DFT results

According to r²SCAN+rVV10 on rev-vdW-DF2 geometries, an ordered monolayer of the sulfonic acid C12H26O3S (R-SO3H → RSO3* + H*, R = dodecyl, H* on a surface anion) on uncoated RuO₂(110) substrate (remark: not checked against measurements; r2SCAN+rVV10's magnetism here may be an artefact; a small difference, which magnifies errors; at one density or more, without spin, though the layer may be magnetic) has a reaction energy per added molecule (on going from 2.55 to 3.40 per nm², negative if favourable) of -2.1 eV.
According to BEEF-vdW on rev-vdW-DF2 geometries, an ordered monolayer of the sulfonic acid C4H10O3S (R-SO3H → RSO3* + H*, R = butyl, H* on a surface anion) on pristine (110) surface of rutile SnO₂ (remark: not checked against measurements; sensitive to the slab's thickness; a small difference, which magnifies errors) has a reaction energy per added molecule (on going from 2.33 to 3.11 per nm², negative if favourable) of -1.6 eV.
At the optB88-vdW on rev-vdW-DF2 geometries level, an ordered monolayer of the alkyne C20H38 (R-C≡CH → RCC* + ½ H2, R = octadecyl) on uncoated RuAl(110) substrate (remark: not checked against measurements; r2SCAN+rVV10's magnetism here may be an artefact; a small difference, which magnifies errors) shows a reaction energy per added molecule (on going from 3.19 to 3.99 per nm², negative if favourable) of -4.6 eV and a reaction energy per added molecule (on going from 3.99 to 5.32 per nm², negative if favourable) of -3.5 eV.
According to rev-vdW-DF2, an ordered monolayer of the amine C18H39N (R-NH2 → RNH2*, R = octadecyl) on bare (11̄02)-oriented α-Al₂O₃ substrate (remark: not checked against measurements; a small difference, which magnifies errors) has a reaction energy per added molecule (on going from 2.74 to 4.11 per nm², negative if favourable) of -3.4 eV.